Simulation summary

ZrFeAl (Imma, no. 74)
functional: r2SCAN
g(E_F): 0.55 per eV per atom

Mg2Pt3Al (Cmmm)
functional: r2SCAN
g(E_F): 0.19 per eV per atom

Zr3Cu3Al2 (P-62m, no. 189)
functional: r2SCAN
g(E_F): 0.80 per eV per atom

La2Ir2Te (P6_3/mmc, no. 194)
functional: r²SCAN+rVV10
g(E_F): 0.27 per eV per atom

Ca3Au9Ga2 (Pnnm)
functional: r2SCAN
g(E_F): 0.33 per eV per atom

Y5Co (C2/m, no. 12)
functional: r2SCAN
g(E_F): 0.68 per eV per atom

Heusler Co2MnSi
functional: r2SCAN
g(E_F): 0.28 per eV per atom

MgIn2Sn3 (Cmmm, no. 65)
functional: r2SCAN
g(E_F): 0.44 per eV per atom